When C on O's site next to Sc on Hf's site in HfO2 (Pca21) (in its lowest form at each charge) is calculated with r2SCAN (remark: not checked against measurements), the relaxation volume (charge +2, Fermi level at the valence band top) is 4.7 Å³ and the relaxation volume (charge +2, Fermi level at the conduction band bottom) is 8.3 Å³.
We ran HSEsol on lithium substituting for gallium next to lithium at an interstitial site (Li_Ga–Li_i) in wurtzite GaN (in its lowest form at each charge) (remark: not checked against measurements) and found that its relaxation volume (charge 0) is 5.5 Å³, its slope of the formation energy with tensile biaxial strain in the (001) plane (charge 0) is -154 meV/%, its slope of the formation energy with tensile strain under uniaxial stress along [100] (charge 0, minimum over orientations) is -59 meV/% and its slope of the formation energy with tensile strain under uniaxial stress along [100] (charge 0, maximum over orientations) is -36 meV/%.
We ran r2SCAN on calcium substituting for aluminum next to lithium substituting for aluminum (Ca_Al–Li_Al) in wurtzite AlN (in its lowest form at each charge) (remark: not checked against measurements) and found that its relaxation volume (charge -2, Fermi level at the valence band top) is 14.9 Å³, its relaxation volume (charge -2, Fermi level at the conduction band bottom) is 1.4 Å³, its slope of the formation energy with tensile biaxial strain in the (001) plane (charge -2, Fermi level at the valence band top) is -615 meV/%, its slope of the formation energy with tensile strain under uniaxial stress along [100] (charge -2, Fermi level at the valence band top, minimum over orientations) is -221 meV/% and its slope of the formation energy with tensile strain under uniaxial stress along [100] (charge -2, Fermi level at the valence band top, maximum over orientations) is -215 meV/%.